Formula; Case; Method; Result
gas-phase ZrHF3 + SiH4 ligand-exchange product complex before dissociation into ZrH2F2 and SiH3F; S = 0; ωB97X-D3(BJ); "r_Zr–F (bond cleaved in the reaction) 2.35 angstrom; Mayer bond index of the Zr-F bond that the reaction cleaves 0.19; r_Si–H (bond cleaved in the reaction) 2.67 angstrom; Mayer bond index of the Si-H bond that the reaction cleaves 0.05; r(Zr–H) for the bond made in the reaction 1.87 angstrom; Mayer bond order of the Zr–H bond formed in the reaction 0.90"
gas-phase reaction Zr(OH)F3 + H2O → Zr(OH)2F2 + HF; -; ωB97X-D3(BJ); "d(Zr-F) for the reacting bond of reactant 1 1.91 angstrom; MBO of the reacting Zr–F bond in reactant 1 0.89; Hirshfeld stockholder charge of the first reactant's zirconium atom 1.01 e; length of the hydrogen–oxygen bond that reacts in the second reactant 0.96 angstrom; MBO of the reacting H–O bond in reactant 2 1.00"